Computed values

| Crystal | Space group | System | Theory | Remark | Result |
|---|---|---|---|---|---|
| CH3CC on Si/Ti-terminated Ti5Si3(0001) | - | - | rev-vdW-DF2 | this method missed its lab check; the program warned about an electronic state | formation energy relative to CH4(g) and H2(g) 1.34 eV |
| amorphous hydrogenated silicon carbonitride (a-SiCN:H) containing 39 at.% hydrogen (Si36N22C28H54 model) | - | reaction Si-N + H2O → Si-OH + H-N of one molecule with one Si-N bond, at one 1.77 Å bond picked for a low transition state, with the attacked Si bonded to 2 N and 2 C, and the leaving N to 1 H and 2 Si at angles of 116° and 118° to the bond | r²SCAN+rVV10 | this method missed its lab check on reaction energies; the glass is a bond-switching model | Gibbs free energy of reaction at 25 °C with each gas at 1 bar -0.46 eV; Gibbs free energy of reaction at 400 °C with each gas at 1 bar 0.16 eV; Gibbs free energy of reaction at 900 °C with each gas at 1 bar 0.95 eV |
| dissociation of gaseous ZnCl(OSiH3) into ZnCl and SiH3O | - | - | ωB97M-V//ωB97X-D3(BJ) | not checked against measurements | BDE(0 K) 4.35 eV |
| CsCl-type IrAl(110) exposed to 15.8 oxygen atoms per nm², deposited randomly, post-deposition annealed | - | mean of 2 samples, 101 Å² surface cell | PBEsol + SOC + Boltzmann transport | the same calculation in r2SCAN missed its lab check on pure metals; a wider cell would probably scatter more | 1 - p (0 for a specular surface) 0.460; dρ/d(1/t) per surface in the thick-film limit, averaged over transport directions 19.98 μΩ cm nm; Δρ·d per surface, thick-film limit, I ∥ [001] 16.79 μΩ cm nm; Δρ·d per surface, thick-film limit, I ∥ [1-10] 23.05 μΩ cm nm |
| low-density non-crystalline InGaZnO4 (mass density 4.75 g/cm³) | - | O atom (neighbours Ga at 1.85 Å (which has 3 O), In at 2.05 Å (5 O), In at 2.14 Å (5 O); 5.68 Å from the defect) at an O vacancy holding one H (charge 0; as H on metal; the missing O was bonded to 1 Ga and 3 Zn; nearest metals Ga at 1.6 Å, Zn at 1.8 Å, Zn at 2.2 Å, Zn at 3.7 Å and Zn at 3.8 Å) | HSE06 on r²SCAN geometries | not checked against measurements; a learned potential made the glass; this form is never the stable one in HSE06 | A_iso(¹⁷O) -61.5 MHz; smallest-magnitude principal value of the ¹⁷O hyperfine tensor -52.0 MHz; intermediate-magnitude principal value of the ¹⁷O hyperfine tensor -52.6 MHz; principal ¹⁷O HFCC (largest in magnitude) -80.0 MHz |
| hydroxylated m-HfO2(-111) slab with 2.3 singly coordinated and 2.3 bridge-bonded OH groups per nm² of surface | - | surface Hf atom (bonded to 6 O, and to O of the adsorbate; 1.8 Å below the adsorbate-free surface's top heavy atom) beside intact adsorbed acetic acid, coverage 0.76 per nm² | r²SCAN on r²SCAN+rVV10 geometries | at best metastable, as a reacted form is lower | ground-state Bader charge of Hf 2.69 e; final-state partial charge on Hf from Bader analysis, including the charge of the core hole 2.83 e |
| H added to a Zn vacancy near the interface of amorphous HfO2 on amorphous InGaZn4O7 | - | 2.2 Å into the amorphous InGaZn4O7 from interface 1 | HISS | one site in one model; the passivant doesn't stay bonded at the defect; the defect moves or rebonds away from this site; includes a wider rearrangement of the stack; its depth differs with its charge; the same calculation in HSE06 missed its lab check | ε(+2/-1) − E_VBM, a-InGaZn4O7 1.79 eV |
| beta-Si3N4 | P63/m | Pt on Si's site | HSE06 hybrid DFT | spin-orbit coupling matters here, and is left out; less sure for a partly filled d or f shell; the host's gap may be too narrow | (+/0) donor level above the valence band 0.84 eV; donor ionization energy (+/0) 4.92 eV; acceptor ionization energy (0/−) 2.06 eV; (0/−) acceptor level below the conduction band 3.70 eV; (−/2−) double acceptor level above the valence band 3.22 eV; (−/2−) double acceptor level below the conduction band 2.55 eV |